DFT results

formula & system & method & remark & core-level V 2p binding-energy shift (relative to vanadium (V, which isn't a vacancy) on Si's site at charge +1) [eV] \\
\hline
4H-SiC & B substituting for Si complexed with vanadium substituting for Si, 4H polytype, charge 0, on the Si site with 4 C at 1.89 to 1.90 Å and the Si site with 4 C at 1.88 to 1.89 Å, atom: V with 4 C at 1.90 to 1.96 Å, part of the defect & HSE06 ΔSCF on r2SCAN geometries & such values missed their lab check, which had only other elements & -0.47 \\